Calculations on the gas-phase electron–InOBr collision process yielding the InBr⁺ fragment ion, a neutral O atom and 2 free electrons with B2GP-PLYP-D3(BJ)//ωB97X-D3(BJ) (remark: not checked against measurements) yield a thermochemical threshold at 0 K of 11.47 eV. With PBE0-D3(BJ)//ωB97X-D3(BJ), we obtain for the dissociative (e,2e) reaction of gas-phase SnOF leading to neutral SnF and the O⁺ ion (remark: not checked against measurements) a thermochemical threshold at 0 K of 17.23 eV. Calculations on the gas-phase dissociative electron attachment e⁻ + MoCp2Cl → MoCpCl⁻ + Cp with ωB97M-V//ωB97X-D3(BJ) (remark: not checked against measurements) yield a thermochemical threshold at 0 K of 2.70 eV. Calculations on the gas-phase electron–AlI<sub>3</sub> collision process yielding the AlI<sub>2</sub>⁺ fragment ion, a neutral I atom and 2 free electrons with CCSD(T)//ωB97X-D3(BJ) (remark: not checked against measurements) yield a thermochemical threshold at 0 K of 10.46 eV. With PBE0-D3(BJ)//ωB97X-D3(BJ), we obtain for the polar dissociation of an isolated GaCl<sub>2</sub>(OCH<sub>2</sub>CF<sub>3</sub>) molecule by electron impact to isomerized GaCl(OCH<sub>2</sub>CF<sub>3</sub>)⁺ and Cl⁻ (remark: not checked against measurements) a thermochemical threshold at 0 K of 8.24 eV. With B2GP-PLYP-D3(BJ)//ωB97X-D3(BJ), we obtain for the gas-phase dissociative electron attachment e⁻ + Cr(acac) → Cr + acac⁻ (acac: acetylacetonato) (remark: not checked against measurements) a thermochemical threshold at 0 K of 0.81 eV. Calculations on the gas-phase dissociative electron attachment e⁻ + SnHEt2 → SnHEt⁻ + C2H5 with ωB97M-V//ωB97X-D3(BJ) (remark: not checked against measurements) yield a thermochemical threshold at 0 K of 0.58 eV. Calculations on the gas-phase electron-impact dissociative ionization TaCl<sub>4</sub>(OH) + e⁻ → OH⁺ + TaCl<sub>4</sub> + 2e⁻ with PBE0-D3(BJ)//ωB97X-D3(BJ) (remark: not checked against measurements) yield a thermochemical threshold at 0 K of 17.23 eV. Calculations on the gas-phase electron-impact dissociative ionization SiF(NH<sub>2</sub>)<sub>3</sub> + e⁻ → NH<sub>2</sub>⁺ + SiF(NH<sub>2</sub>)<sub>2</sub> + 2e⁻ with PBE0-D3(BJ)//ωB97X-D3(BJ) (remark: not checked against measurements) yield a thermochemical threshold at 0 K of 15.79 eV. With ωB97M-V//ωB97X-D3(BJ), we obtain for the gas-phase dissociative electron attachment e⁻ + LaCl2(OiPr) → LaCl2 + OiPr⁻ (remark: not checked against measurements) a thermochemical threshold at 0 K of 3.39 eV. With r²SCAN-D4//ωB97X-D3(BJ), we obtain for the dissociative (e,2e) reaction of gas-phase ZnClI leading to neutral ZnI and the Cl⁺ ion (remark: not checked against measurements) a thermochemical threshold at 0 K of 17.32 eV. Calculations on the dissociative (e,2e) reaction of gas-phase SiCl<sub>2</sub>(CO) leading to neutral SiCl(CO) and the Cl⁺ ion with B2GP-PLYP-D3(BJ)//ωB97X-D3(BJ) (remark: not checked against measurements) yield a thermochemical threshold at 0 K of 16.67 eV. With PBE0-D3(BJ)//ωB97X-D3(BJ), we obtain for the dissociative (e,2e) reaction of gas-phase FeF(CO) leading to neutral Fe(CO) and the F⁺ ion (remark: not checked against measurements; a ground state's spin is unsure) a thermochemical threshold at 0 K of 23.01 eV. With ωB97M-V//ωB97X-D3(BJ), we obtain for the gas-phase dissociative electron attachment e⁻ + Si2F6 → SiF3⁻ + SiF3 (parent molecule: hexafluorodisilane) (remark: not checked against measurements) a thermochemical threshold at 0 K of 1.19 eV. With CCSD(T)//ωB97X-D3(BJ), we obtain for the formation of the CO⁺/Ni(PH<sub>3</sub>)⁻ ion pair in electron collisions with free Ni(CO)(PH<sub>3</sub>) molecules (remark: not checked against measurements; some of this molecule's thresholds have a large triples correction) a thermochemical threshold at 0 K of 16.20 eV. With r²SCAN-D4//ωB97X-D3(BJ), we obtain for the gas-phase ion-pair formation e⁻ + iPr-amd → (CH3)2CHNC(CH3)N⁻ + iPr⁺ + e⁻ (parent molecule: the neutral radical of the N,N'-diisopropylacetamidinato ligand) (remark: not checked against measurements) a thermochemical threshold at 0 K of 8.45 eV. With B2GP-PLYP-D3(BJ)//ωB97X-D3(BJ), we obtain for the gas-phase dissociative ionization e⁻ + YCl2(NEtMe) → YCl(NEtMe) + Cl⁺ + 2 e⁻ (remark: not checked against measurements) a thermochemical threshold at 0 K of 18.25 eV. Calculations on the gas-phase dissociative ionization e⁻ + MoCl(OMe) → Mo(OMe) + Cl⁺ + 2 e⁻ with r²SCAN-D4//ωB97X-D3(BJ) (remark: not checked against measurements) yield a thermochemical threshold at 0 K of 17.34 eV. Calculations on gas-phase negative ion formation via e⁻ + SnCl<sub>2</sub>Br<sub>2</sub> → SnClBr<sub>2</sub> + Cl⁻ with r²SCAN-D4//ωB97X-D3(BJ) (remark: not checked against measurements) yield a thermochemical threshold at 0 K of -0.16 eV. Calculations on the gas-phase ion-pair formation e⁻ + Te(NHMe)2 → Te(NHMe)⁻ + NHMe⁺ (rearranged) + e⁻ with CCSD(T)//ωB97X-D3(BJ) (remark: not checked against measurements) yield a thermochemical threshold at 0 K of 6.43 eV. Calculations on the gas-phase dissociative electron attachment e⁻ + ZrOI → ZrO⁻ + I with r²SCAN-D4//ωB97X-D3(BJ) (remark: not checked against measurements) yield a thermochemical threshold at 0 K of 2.45 eV. Calculations on dissociative ionization of gaseous ZrCl<sub>3</sub>(O<sub>2</sub>CH) by electron impact to give ZrCl<sub>3</sub>, rearranged O<sub>2</sub>CH⁺ and 2 outgoing electrons with PBE0-D3(BJ)//ωB97X-D3(BJ) (remark: not checked against measurements) yield a thermochemical threshold at 0 K of 12.72 eV. Calculations on the electron-induced dipolar dissociation of gaseous NbOBr<sub>3</sub> into O⁻ and NbBr<sub>3</sub>⁺ with ωB97M-V//ωB97X-D3(BJ) (remark: not checked against measurements) yield a thermochemical threshold at 0 K of 13.71 eV. With r²SCAN-D4//ωB97X-D3(BJ), we obtain for dissociative electron attachment to gas-phase CrF<sub>4</sub> yielding CrF<sub>3</sub>⁻ + F (remark: not checked against measurements) a thermochemical threshold at 0 K of 2.32 eV.